{"formula": "ordered MoGe0.5Si1.5", "sg": "P4/mmm", "xc": "PET-OMAD-S (machine-learned potential)", "elastic stiffness c44 [GPa]": 151.1, "polycrystalline Poisson's ratio ν (Hill average)": 0.193, "speed of sound (longitudinal, polycrystalline) [km/s]": 7.478, "transverse elastic wave velocity in the polycrystal [km/s]": 4.614, "Debye temperature from elastic constants [K]": 634.1}
{"formula": "CaMgPt2Al", "sg": "I-4m2", "xc": "SevenNet-0 (machine-learned potential)", "elastic stiffness c44 [GPa]": 24.80, "polycrystalline Poisson's ratio ν (Hill average)": 0.396, "speed of sound (longitudinal, polycrystalline) [km/s]": 4.039, "transverse elastic wave velocity in the polycrystal [km/s]": 1.674, "Debye temperature from elastic constants [K]": 207.5}
{"formula": "BaCaAg2P2", "sg": "P-3m1", "xc": "GGA-PBEsol", "elastic stiffness c44 [GPa]": 35.53, "polycrystalline Poisson's ratio ν (Hill average)": 0.256, "speed of sound (longitudinal, polycrystalline) [km/s]": 4.524, "transverse elastic wave velocity in the polycrystal [km/s]": 2.590, "Debye temperature from elastic constants [K]": 303.6}
{"formula": "ordered AlAs0.8Sb0.2", "sg": "R3m", "xc": "SevenNet-0 (machine-learned potential)", "elastic stiffness c44 [GPa]": 23.48, "polycrystalline Poisson's ratio ν (Hill average)": 0.307, "Vickers hardness (empirical model) [GPa]": 4.185, "speed of sound (longitudinal, polycrystalline) [km/s]": 5.153, "transverse elastic wave velocity in the polycrystal [km/s]": 2.722, "Debye temperature from elastic constants [K]": 311.1}